Q: What does HSEsol give for Ir2Rh7 (P-31m)?
A: The density of electronic states g(E) within roughly 0.4 eV on either side of the Fermi level is 0.894 states/eV per atom.

Task: estimate the PBEsol result for Ga3AlMg2O8 (No. 8).
Answer: average electron effective mass 0.28 mₑ

Task: estimate the LDA result for Si at the In position in Ga3InP3Sb (No. 6) (1 in 4) (remark: doubtful).
Answer: energy of substitution 0.3 eV

Task: estimate the PBEsol result for a (110) slab of Mo3W4 (No. 12) (13.0 Å film).
Answer: surface formation energy 3.7 J/m^2

Task: estimate the SOGGA result for La3Pd2CuAl3 (P-62m).
Answer: density of electronic states g(E) within roughly 0.2 eV on either side of the Fermi level 0.589 states/eV per atom

Task: estimate the B3PW91 result for Ga2TeS (Cm).
Answer: computed Eg 1.7 eV

Task: estimate the LDA result for Sb at the Se position (site 2 of 3) in Hg6SSe5 (No. 5) (1 in 15) (remark: doubtful: it includes the strain energy of another functional's geometry).
Answer: energy of substitution 1.1 eV

Task: estimate the HSE06+BSE result for Sc2In2Ga3N7 (Cm).
Answer: refractive index n at 589 nm with electron-hole interaction 3.002

Task: estimate the r2SCAN result for RhHfSi (No. 62).
Answer: density of electronic states g(E) within roughly 0.4 eV on either side of the Fermi level 0.581 states/eV per atom

Q: What does HSE06 give for a (100)-oriented film of ZnCuSrGe2 (about 9 Å thick (on the ordered crystal's own axes))?
A: The density of electronic states g(E) within roughly 0.2 eV on either side of the Fermi level is 0.348 states/eV per atom.

Q: What does r2SCAN+D3(BJ) give for a sheet of Zr2TaSe5Te (Cm) (2 layers) (remark: doubtful)?
A: The WF is 5.0 eV.

Q: What does HISS give for a neutral missing K atom (site 2 of 2) in K2S2O5 (No. 11) (36-atom cell)?
A: The computed maximum bandgap in the neighbourhood of the Fermi energy is 4.126 eV, the computed E_LUMO − E_HOMO is 0.034 eV, the cell spin magnetic moment is 1 μ_B and the largest local magnetic moment (spin contribution) is 0.118 μ_B.

Q: What does HSE06 give for Fr2VBr6 (Fm-3m)?
A: The largest local magnetic moment (spin contribution) is 1.108 μ_B.

Q: What does DD-RSH-CAM give for a neutral missing K atom (8-fold site) in K4CdCl6 (tetrapotassium cadmium hexachloride) (No. 167) (44-atom cell)?
A: The cell spin magnetic moment is 1 μ_B and the largest local magnetic moment (spin contribution) is 0.131 μ_B.

Q: What does r2SCAN give for Pt at the Cu position in auricupride (Cu3Au) (1 in 24)?
A: The density of electronic states g(E) within roughly 0.4 eV on either side of the Fermi level is 0.280 states/eV per atom.

Q: What does WC give for RuOsTiSi (No. 216) (remark: doubtful: the k-points may have missed a band edge, or a crossing of bands)?
A: The computed E_LUMO − E_HOMO is 0.177 eV.